1. Sc2GaAlN4 (#82), ε_[110] = -3%, uniaxial: GW (G₀W₀@HSE06) calculated smallest valence-to-conduction band gap at the same k-point 4.265 eV
2. α-PbF2 (#62): GW (G₀W₀@r2SCAN) calculated smallest valence-to-conduction band gap at the same k-point 6.650 eV; vs observed: PbF2 (CaF2 type, Fm-3m): band gap 5.0 eV (approximate)
3. NaAg3C4N4S4 (#1): DFT-HSE06 calculated smallest valence-to-conduction band gap at the same k-point 3.971 eV
4. C28H14O6 (P21/c), at 8 GPa: SCC-DFTB+LJ (tight binding) calculated smallest valence-to-conduction band gap at the same k-point 1.129 eV
5. Pb3HgTe4 (R-3m): GW (G₀W₀@r2SCAN) calculated smallest valence-to-conduction band gap at the same k-point 0.989 eV
6. Na2AuGaF6 (C2/m), +0.5% biaxial strain in the (100) plane: DFT-PBEsol calculated smallest valence-to-conduction band gap at the same k-point 2.971 eV
7. SrZrSe3 (#62): GLLB-SC calculated smallest valence-to-conduction band gap at the same k-point 0.967 eV
8. thiourea (CH4N2S) (#62), at 4.5 gigapascals: rVV10 calculated smallest valence-to-conduction band gap at the same k-point 2.934 eV